Calculated properties

When Si₃C₂Ge (100) (I4̄m2) (4.9 Å film) is calculated with DFT-PBEsol, the density of states within about 0.2 eV of the Fermi level is 0.292 states/eV per atom. We ran DFT-PBEsol on a (10-10) film of TaN (about 8 Å thick, with Hf for the outermost Ta) and found that its density of states within about 0.2 eV of the Fermi level is 0.348 states/eV per atom. When L12 Pd3Fe (Pm-3m) is calculated with DFT-PBE, the density of states within about 0.2 eV of the Fermi level is 0.804 states/eV per atom, the mean Fermi velocity is 3.160 10⁵ m/s, the spin polarisation near the Fermi level is -43.90 % and the largest spin moment on one atom is 3.180 μB. In the lab, it shows an ordered moment of 2.86 μB (for Fe, ordered alloy, neutron diffraction). We ran DFT-PBEsol on NbS₂ (P6₃/mmc) and found that its density of states within about 0.2 eV of the Fermi level is 0.848 states/eV per atom. We ran PBE+D3(BJ) on the (110) surface of MgLiBi (F-43m) (11.4 Å film) (remark: doubtful) and found that its density of states within about 0.2 eV of the Fermi level is 0.129 states/eV per atom. When Li₂AuGa (110) (F4̄3m) (4.4 Å film) is calculated with DFT (LDA), the density of states within about 0.2 eV of the Fermi level is 0.226 states/eV per atom. When TaSiC₂ (101̄0) (P6₃mc) (5.6 Å film) is calculated with DFT-PBEsol, the density of states within about 0.2 eV of the Fermi level is 0.414 states/eV per atom. We ran DFT (LDA) on PtNiSe2 (R3m) and found that its density of states within about 0.2 eV of the Fermi level is 0.578 states/eV per atom and its mean Fermi velocity is 5.619 10⁵ m/s. When the (100) surface of CoCuGe2 (Pmn21) (8.7 Å film) is calculated with DFT-r2SCAN, the density of states within about 0.2 eV of the Fermi level is 0.566 states/eV per atom. When SnCuO₂ (P4mm) is calculated with rVV10 (remark: doubtful), the density of states within about 0.2 eV of the Fermi level is 0.358 states/eV per atom. We ran DFT-PBE on CoNiCu (110) (I4mm) (8.7 Å film) and found that its density of states within about 0.2 eV of the Fermi level is 0.977 states/eV per atom, its spin polarisation near the Fermi level is -66.64 % and its largest spin moment on one atom is 1.907 μB. We ran DFT (LDA) on a film with its surfaces parallel to the (100) planes of WMoSi₄ (about 8 Å thick ({001} on the underlying tetragonal axes), with As for the outermost Si) and found that its density of states within about 0.2 eV of the Fermi level is 0.741 states/eV per atom. When L12 PtCu₃ is calculated with DFT-PBE, the density of states within about 0.2 eV of the Fermi level is 0.449 states/eV per atom. We ran DFT-PBEsol on MgReN₂ (112̄0) (P6₃/mmc) (7.2 Å film) and found that its density of states within about 0.2 eV of the Fermi level is 0.498 states/eV per atom. When the (010) surface of CuIn2 (C2/m) (8.9 Å film) is calculated with DFT-PBE (remark: doubtful), the density of states within about 0.2 eV of the Fermi level is 0.430 states/eV per atom. When NaFeAs (100) (P4/nmm) (9.7 Å film) is calculated with DFT (LDA) (remark: doubtful), the density of states within about 0.2 eV of the Fermi level is 0.912 states/eV per atom.